The etch step (*Si)2(*SiCl)Si• + IF5(g) → (*Si)2(*SiCl)SiF + IF4(g) (the dangling bond taking F from IF5) on dimer-reconstructed Si(100)-(2×1) surface with each dimer atom capped by one Cl (cell area 1.18 nm²) was studied in r2SCAN+rVV10 (remark: not checked against measurements), where its ΔE_ads before reaction (negative if bound) equals -0.28 eV and its reaction energy from the separated reactants to the separated products equals -1.72 eV.